First-principles data

* Pt5NiCu4 (P4/mmm, no. 123): PET-OMat-S (machine-learned potential) shear modulus (Hill average) 64.63 GPa, Young's modulus (Hill average) 174.1 GPa, elastic constant C11 305.2 GPa, elastic constant C12 124.8 GPa, elastic constant C13 160.1 GPa, elastic constant C33 218.8 GPa
* NaTi2Cl6 (P-31m, no. 162): SevenNet-0 (machine-learned potential) shear modulus (Hill average) 3.55 GPa, Young's modulus (Hill average) 9.96 GPa, elastic constant C11 25.30 GPa, elastic constant C12 18.65 GPa, elastic constant C13 12.16 GPa, elastic constant C33 22.44 GPa
* Y6Bi5S (C2/m, no. 12): PET-MAD-S 1.6 (machine-learned potential) shear modulus (Hill average) 32.93 GPa, Young's modulus (Hill average) 81.74 GPa, Poisson's ratio (Hill average) 0.241, longitudinal speed of sound in a polycrystal 3.593 km/s, transverse speed of sound in a polycrystal 2.098 km/s, elastic Debye temperature 223.5 K
* ZrMnRh2 (P4/mmm, no. 123): PET-OMat-S (machine-learned potential) shear modulus (Hill average) 70.45 GPa, Young's modulus (Hill average) 184.6 GPa, highest zone-centre vibration of the computed cell 219.9 cm⁻¹, Poisson's ratio (Hill average) 0.310, longitudinal speed of sound in a polycrystal 5.283 km/s, transverse speed of sound in a polycrystal 2.772 km/s
* bismuthyl fluoride (R-3m, no. 166): DFT-r2SCAN shear modulus (Hill average) 36.11 GPa, Young's modulus (Hill average) 94.08 GPa, elastic constant C11 150.0 GPa, elastic constant C12 63.58 GPa, elastic constant C13 50.97 GPa
* YNiGe (P63/mmc, no. 194): PET-OMat-S (machine-learned potential) shear modulus (Hill average) 43.90 GPa, Young's modulus (Hill average) 114.2 GPa, elastic constant C11 185.4 GPa, elastic constant C12 85.20 GPa, elastic constant C13 76.02 GPa, elastic constant C33 89.95 GPa
* C5H5BrIN (P21/m, no. 11): rVV10 shear modulus (Hill average) 4.54 GPa, Young's modulus (Hill average) 12.30 GPa, Poisson's ratio (Hill average) 0.354
* CaY2Au2AgIn3 (Ima2, no. 46): PET-MAD-S 1.6 (machine-learned potential) shear modulus (Hill average) 29.67 GPa, Young's modulus (Hill average) 77.61 GPa, highest zone-centre vibration of the computed cell 187.7 cm⁻¹, energy relative to the Amm2 order -5.454 meV/atom, Poisson's ratio (Hill average) 0.308, longitudinal speed of sound in a polycrystal 3.547 km/s
* AlB2NSb2 (P3m1): PET-MAD-S 1.6 (machine-learned potential) shear modulus (Hill average) 74.91 GPa, Young's modulus (Hill average) 183.2 GPa, elastic constant C11 224.3 GPa, elastic constant C12 61.65 GPa, elastic constant C13 39.93 GPa, elastic constant C33 259.9 GPa
* Ag3ClI2 (Imm2): PET-MAD-S 1.6 (machine-learned potential) shear modulus (Hill average) 1.90 GPa, Young's modulus (Hill average) 5.55 GPa, Poisson's ratio (Hill average) 0.459, longitudinal speed of sound in a polycrystal 2.187 km/s, transverse speed of sound in a polycrystal 0.603 km/s, elastic Debye temperature 64.23 K
* wurtsalt ZnZrN2: PET-MAD-S 1.6 (machine-learned potential) shear modulus (Hill average) 89.98 GPa, Young's modulus (Hill average) 234.1 GPa, elastic constant C11 371.8 GPa, elastic constant C12 129.0 GPa, elastic constant C13 97.53 GPa, elastic constant C33 372.4 GPa
* PbSnBeSe3 (P21/m, no. 11): SevenNet-0 (machine-learned potential) shear modulus (Hill average) 14.55 GPa, Young's modulus (Hill average) 37.07 GPa, Poisson's ratio (Hill average) 0.274, longitudinal speed of sound in a polycrystal 2.852 km/s, transverse speed of sound in a polycrystal 1.592 km/s, elastic Debye temperature 174.7 K
* Cu2CdSiS3Se (Cm, no. 8): MACE-MPA-0 (machine-learned potential) shear modulus (Hill average) 24.28 GPa, Young's modulus (Hill average) 64.79 GPa, Poisson's ratio (Hill average) 0.334, longitudinal speed of sound in a polycrystal 4.663 km/s, transverse speed of sound in a polycrystal 2.328 km/s, elastic Debye temperature 284.1 K
* InGaS2 (P3m1, no. 156), with the lattice vectors of InGaSe2: MACE-MPA-0+D3(BJ) (machine-learned potential) shear modulus (Hill average) 10.06 GPa, Young's modulus (Hill average) 24.40 GPa, elastic constant C11 63.92 GPa, elastic constant C12 16.65 GPa, elastic constant C13 -2.67 GPa, elastic constant C33 15.21 GPa
* Cr3W3Ge2 (R32): MACE-MPA-0 (machine-learned potential) shear modulus (Hill average) 114.1 GPa, Young's modulus (Hill average) 298.9 GPa, elastic constant C11 398.3 GPa, elastic constant C12 179.5 GPa, elastic constant C13 194.1 GPa, elastic constant C33 426.9 GPa
* Ga3Al2N3Sb2 (Cm, no. 8): SevenNet-l3i5 (machine-learned potential) shear modulus (Hill average) 17.89 GPa, Young's modulus (Hill average) 47.16 GPa, Poisson's ratio (Hill average) 0.318, longitudinal speed of sound in a polycrystal 3.617 km/s, transverse speed of sound in a polycrystal 1.868 km/s, elastic Debye temperature 238.6 K